DFT results

crystal & system & theory & remark & height of the crossing point above the initial-state minimum in the configuration coordinate diagram, electron capture at q = +4 [eV] & non-radiative electron-capture barrier by Marcus theory, starting from charge state +4 [eV] \\
\hline
m-HfO2 & substitutional S on the O site, on the O site with 3 Hf neighbours at a mean 2.08 Å, net spin 0 μB at charge +4 and 1 μB at charge +3, in a metastable form at charge +3 & HSE & it has rearranged away from the named sites; the same atoms are lower as another defect; one charge is never the lowest (negative U); the carrier moves to other atoms on the way, and a lower barrier may exist; such barriers missed their lab check, and real ones can be far lower & 1.91 & 0.22 \\